DFT-r2SCAN predicts that InAlO3 (Pnma) has an ε(0) of 20.3.

r2SCAN+rVV10 gives Ba4SnSb4 (P42/nmc) a single-axis rms displacement u_rms (Ba, 298 K) of 0.125 angstrom, a single-axis rms displacement u_rms (Sn, 298 K) of 0.108 angstrom and a single-axis rms displacement u_rms (Sb, 298 K) of 0.123 angstrom.

DFT-r2SCAN gives Heusler Co2ZrSn (Fm-3m) an average on-site force constant of Co of 113 N/m, an average on-site force constant of Zr of 198 N/m and an average on-site force constant of Sn of 174 N/m.

DFT-r2SCAN gives B1 La3 O3 S3 (P-1) (T = 300 K) a heat-carrier mean free path (median) of 38 nm, a median vg of heat-carrying phonons of 2.6 km s⁻¹ and a median heat-carrier lifetime of 12 ps.

DFT-r2SCAN gives B2 C2 Sm1 (P4/mbm) a superconducting gap Δ neglecting 4f magnetic moments of 0.24 meV, a spread in the superconducting gap Δ (no 4f moments) of 34 %, a λL (no 4f moments) of 46 nm, a SC coherence length (4f electrons treated as nonmagnetic) of 470 nm, a phonon-enhanced Sommerfeld coefficient of 3.2 mJ/(K² mol of formula units) and a N(EF) for both spins of 0.18 per eV per atom.

r2SCAN with spin–orbit coupling predicts that free holes in Ba1 O4 Sr3 (Cmmm) has a (PF/τ)_max (300 K) of 26 ×10¹⁰ W/(m K² s), a (PF/τ)_max (600 K) of 63 ×10¹⁰ W/(m K² s) and a (PF/τ)_max (900 K) of 82 ×10¹⁰ W/(m K² s).

r2SCAN+rVV10 gives In3AsSe3 (Pmn21) (at 600 K) a v_median of heat carriers along the axis of largest κ of 1.2 km s⁻¹ and a median phonon lifetime (heat-carrying modes, κ_max direction) of 5.0 ps.

DFT-r2SCAN predicts that B2 Er2 Na2 O10 Te1 (P21/c) has a single-axis rms displacement u_rms (Na, 0 K) of 0.070 angstrom, a single-axis rms displacement u_rms (Er, 0 K) of 0.029 angstrom, a single-axis rms displacement u_rms (B, 0 K) of 0.052 angstrom, a single-axis rms displacement u_rms (Te, 0 K) of 0.028 angstrom and a single-axis rms displacement u_rms (O, 0 K) of 0.056 angstrom.

DFT-r2SCAN predicts that Al1 Ca1 H5 (P21/c) has a frequency of the strongest IR mode of 845 cm^-1, a maximum IR mode intensity of 2055 km/mol, a total IR intensity of 14009 km/mol and a highest polar longitudinal optical phonon frequency of 1804 cm^-1.

r2SCAN with spin–orbit coupling gives half-Heusler TiRhBi (remark: The undoped crystal's own electrons and holes change the coefficient by 10 μV/K or more up to 10¹⁹ per cm³ at 900 K, and the second set's often at heavier doping and lower temperature too. Those values hang on the gap, and on giving electrons and holes the same relaxation time) an intrinsic electron or hole concentration at 600 K of 9.1e+16 cm⁻³ and an intrinsic electron or hole concentration at 900 K of 3.5e+18 cm⁻³.

r2SCAN with spin–orbit coupling gives Au2 S4 Sn1 Sr1 (I222) (remark: The undoped crystal's own electrons and holes change the coefficient by 10 μV/K or more up to 10¹⁸ per cm³ at 900 K, and the second set's often at heavier doping and lower temperature too. Those values hang on the gap, and on giving electrons and holes the same relaxation time. r2SCAN usually makes a gap too narrow. HSE06 gives these bands a gap of 1.50 eV) an intrinsic electrical conductivity in the a direction divided by the relaxation time at 600 K of 0.00013 ×10¹⁸ per Ω m s, an intrinsic electrical conductivity in the a direction divided by the relaxation time at 900 K of 0.0066 ×10¹⁸ per Ω m s, an intrinsic σ/τ along b at 600 K of 0.00015 ×10¹⁸ per Ω m s, an intrinsic σ/τ along b at 900 K of 0.0074 ×10¹⁸ per Ω m s, a relaxation-time-normalized electrical conductivity of the undoped crystal parallel to the c axis at 600 K of 0.00016 ×10¹⁸ per Ω m s and a relaxation-time-normalized electrical conductivity of the undoped crystal parallel to the c axis at 900 K of 0.0078 ×10¹⁸ per Ω m s.

r2SCAN with spin–orbit coupling predicts that Cu2 Ge1 Hg1 S2 Se2 (Fmm2) (remark: The undoped crystal's own electrons and holes change the coefficient by 10 μV/K or more up to 10¹⁸ per cm³ at 300 K, up to 10¹⁹ at 600 K and up to 10²⁰ at 900 K, and the second set's often at heavier doping and lower temperature too. Those values, of which some even have their sign reversed, hang on the gap, and on giving electrons and holes the same relaxation time. r2SCAN usually makes a gap too narrow. HSE06 gives these bands a gap of 0.81 eV) has an undoped Seebeck coefficient at 300 K in the density-of-states scattering model of -304 μV/K, an undoped Seebeck coefficient at 600 K in the density-of-states scattering model of -141 μV/K and an undoped Seebeck coefficient at 900 K in the density-of-states scattering model of -93 μV/K.